DFT results

| compound | symmetry | functional | excess of the least direct gap over the band gap by DD-r2SCANH [eV] |
|---|---|---|---|
| ordered Hf0.5Zr0.5S3 | Pm, monoclinic | DD-r2SCANH with spin-orbit coupling | 0.07 |
| LiYCd2Te4 | P3m1, trigonal | DD-r2SCANH with spin-orbit coupling | 0.67 |
| GaSnSbO6 | P42nm, tetragonal | DD-r2SCANH with spin-orbit coupling | 0.00 |
| ordered Hf0.75Zr0.25O2 | I-42m, tetragonal | DD-r2SCANH with spin-orbit coupling | 0.03 |
| LaAl2N3 | Cmc21 | DD-r2SCANH with spin-orbit coupling | 0.16 |
| Be2SnP2Se | I-4m2, tetragonal | DD-r2SCANH with spin-orbit coupling | 0.09 |
| hexagonal zinc indium sulfide | P-3m1, trigonal | DD-r2SCANH with spin-orbit coupling | 0.00 |
| RuOsSi4 | Cmce, orthorhombic | DD-r2SCANH with spin-orbit coupling | 0.01 |
| BeCN2 | I-42d, tetragonal | DD-r2SCANH | 0.06 |
| Tl2Sn2TeS4 | C2/c, monoclinic | DD-r2SCANH with spin-orbit coupling | 0.25 |
| barium indium tantalate | Fm-3m, cubic | DD-r2SCANH with spin-orbit coupling | 0.00 |
| SrCaZnP2 | Cmc21, orthorhombic | DD-r2SCANH with spin-orbit coupling | 0.67 |
| CsBaP | Pbcn, orthorhombic | DD-r2SCANH with spin-orbit coupling | 0.03 |
| copper aluminum disulfide | P-42c, tetragonal | DD-r2SCANH with spin-orbit coupling | 0.00 |
| CuZn2GaTe4 | I-4 | DD-r2SCANH with spin-orbit coupling | 0.00 |
| LaAcAl2O6 | Fm-3m, cubic | DD-r2SCANH with spin-orbit coupling | 0.00 |
| Li6Zn13O16 | P-43n, cubic | DD-r2SCANH with spin-orbit coupling | 0.00 |
| Na2CdBr4 | Cmmm, orthorhombic | DD-r2SCANH with spin-orbit coupling | 0.00 |
| ZnAl2SiN4 | P21, monoclinic | DD-r2SCANH with spin-orbit coupling | 0.02 |
| ZnBe3Te4 | P-43m, cubic | DD-r2SCANH with spin-orbit coupling | 0.00 |
| LiZrIrSn | F-43m, cubic | DD-r2SCANH with spin-orbit coupling | 0.43 |
| NaAgI2 | P4/mmm, tetragonal | DD-r2SCANH with spin-orbit coupling | 1.01 |
| CaHgTi2O6 | P42/nmc | DD-r2SCANH with spin-orbit coupling | 0.00 |
| gallium monoxide | P42/m, tetragonal | DD-r2SCANH with spin-orbit coupling | 0.36 |